First-principles data

r2SCAN ΔSCF on r2SCAN+rVV10 geometries predicts that a Ti atom (in Cl3Ti; bonded to 3 Cl, and to N and Ti of the surface) of the adsorbed product of the step TiCl4 → TiCl3* + Cl* on bare TiN(100) (coverage 0.86 per nm²) (remark: its lab check passed, but had no case like this; not fully relaxed in its magnetic state; the product may have lower forms; less sure for a transition metal in a compound) has a Ti 2p3/2 XPS shift due to initial-state effects, measured from the substrate's own peak of 0.11 eV.
RPBE//r2SCAN+rVV10 gives the reaction O-H* + GeF4 → O-GeF3* + HF (first ligand exchange) on hydroxylated monoclinic HfO2(-111), with 2.3 terminal OH and 2.3 bridging OH per nm² (1.31 nm² cell) (remark: r2SCAN+rVV10 missed its lab check on barriers; other bonds change too) an energy barrier relative to the adsorbed reactants of 0.74 eV and an overall kinetic barrier (largest E$_{later}$ − E$_{earlier}$ over all pairs of states, counting desorption) of 0.74 eV.
rev-vdW-DF2 on r2SCAN+rVV10 geometries predicts that one CH$_4$ molecule on a free-standing h-BN sheet one atomic layer thick with a hole made by removing 16 atoms in four pyrene-fused rings, its 10 edge atoms each bearing a single H (relaxed defect asymmetric between its two sides, one designated the upper) (remark: r2SCAN+rVV10 missed its lab check on the few such cases measured; the top lies outside the opening, and another way may avoid it; partly strain, at r2SCAN+rVV10's lattice constant) has a barrier to pass through the sheet from its physisorption well on the way in from above of 0.045 eV.
DFT-LDA predicts that a Ga$_2$S$_3$ monolayer (α-In$_2$Se$_3$ prototype) (at -2% biaxial strain, in a form with sixfold metals and the middle anion off-centre, on the polar form's lattice) (remark: not checked against measurements) has a relative energy (polar phase set to zero) of 92.71 meV per 5-atom cell.
RPBE predicts that diffusion of phosphorus atoms through the body-centred cubic molybdenum lattice (remark: the same calculation in r2SCAN missed its lab check) has a migration barrier of the P_Mo–V_Mo complex of 1.18 eV and a migration barrier of the P interstitial or interstitialcy of 0.31 eV.
r2SCAN+rVV10 on rescaled rev-vdW-DF2 geometries predicts that one titanium atom incorporated on the aluminum sublattice in the outermost plane of the aluminum-terminated (100) face of NiAl (remark: the same calculation in rev-vdW-DF2 missed its lab check on pure metals) has a segregation energy relative to the equivalent site 5.7 Å below the surface (negative if this site is favored) of -0.24 eV.
HSE06 (relaxed in HSE06) predicts that substitutional F on the O site in amorphous In-Ga-O (In:Ga = 1:2) (O site, first coordination shell in the undefected structure: 3 Ga at 1.88, 1.91, 1.95 Å) (remark: a learned potential made the glass; not checked against measurements; one site in one model) has a Fermi level, counted upwards from the conduction band minimum, at which the ion takes two electrons and parts into a neutral O vacancy and a distant ion (charge +1) of 0.68 eV.
r2SCAN on r2SCAN+rVV10 geometries gives a surface Co atom (bonded to H and 9 Co; level with the adsorbate-free surface's top heavy atom; one of 4 alike) beside the adsorbed product of the step H2 → H* + H* (H2 dissociates at a bond to H) on bare Co(0001) (coverage 1.19 per nm²) (remark: the product may have lower forms) an atoms-in-molecules (AIM) charge on Co in the ground state of 0.08 e, a final-state Bader charge of Co, including the core-hole charge of -0.04 e, a local spin magnetic moment on Co in the ground state of 1.83 μB and a Co local magnetic moment (spin part, with core hole) of 0.49 μB.